DFT (PBEsol) predicts that the (010) surface of Y4InN5 (space group Immm) (9.7 Å film) has a VBM depth below vacuum of 3.56 eV. DFT (PBE) predicts that an ultrathin sheet of Pb2SO has a VBM depth below vacuum of 4.14 eV. HSEsol predicts that the (110) surface of ScAlN2 (space group P4/mmm) (6.5 Å film) has a VBM depth below vacuum of 4.35 eV. DFT (PBE) predicts that the (001) surface of Mg4Zn3O7 (space group C2/m) (13.4 Å film) has a VBM depth below vacuum of 5.40 eV.